According to PET-OMat-S (machine-learned potential), TiMnSb (titanium manganese antimonide) [P4/nmm] has an elastic constant C44 of 37.62 GPa, a Poisson's ratio (Hill average) of 0.277, a longitudinal speed of sound in a polycrystal of 4.946 km/s, a transverse speed of sound in a polycrystal of 2.747 km/s and an elastic Debye temperature of 351.5 K.